First-principles data

crystal & case & functional & remark & energy of segregation from the same kind of site in bulk NiAl to the most stable site (negative if bound) [eV] \\
\hline
Cu substituting for Ni at the Σ5 (210)[001] symmetric tilt grain boundary in CsCl-type NiAl & 1.36 solute atoms per nm² & RPBE & not checked against measurements & -0.27 \\